Simulation summary

| Compound | Symmetry | System | Method | Remark | Result |
|---|---|---|---|---|---|
| amorphous Ga-Zn oxide (Ga:Zn = 1:5) | - | Ga atom (bonded to 4 O; 3.74 Å from the defect) at an O vacancy with one H 2.4 Å away (charge -1; as H on metal; the missing O was bonded to 4 Zn; the metals nearest to the vacant site are Zn at 1.6 Å, Zn at 1.6 Å, Zn at 1.8 Å, Zn at 2.3 Å and Zn at 3.2 Å) | LAK on r2SCAN geometries | such values missed their lab check; a learned potential made the glass; the structure isn't a minimum in HSE06; it may ionize in a larger cell; metals trap two of the electrons, and in HSE06 such forms are almost never as stable as charge +1 | C_Q(⁷¹Ga) 21.9 MHz |
| α-quartz SiO2 | - | sulfur–zirconium complex (S_{O}–Zr_{Si}), net spin 0 μB at charge 0 and 1 μB at charge -1 | DFT-r2SCAN | such energies were too low in their lab check | vertical photoionisation energy for electron release from charge state -1 1.71 eV; vertical emission energy for radiative hole capture at charge state -1 4.89 eV |
| hexagonal TaN | P-62m, no. 189 | silicon diffusing by the vacancy mechanism, on Ta's site, paired with a vacancy of Ta | DFT-r2SCAN | not checked against measurements; may not be converged with the cell's size | binding energy of the solute–vacancy pair (positive values mean binding) -0.02 eV |
| Si3H8* dissociation to SiH3SiH2SiH2* and H* on the Co/Si-terminated CoSi(100) surface at a preadsorbed CH2CHCH2 coverage of 3.4 nm⁻² | - | 1.17 nm² cell | RPBE//rev-vdW-DF2 | the layer rearranges into a higher form than its reference, and a lower one may exist; the clean surface's value is doubtful; the top lies below the separated reactants or products | change in transition-state energy from the clean surface, with both energies relative to the gas 2.32 eV |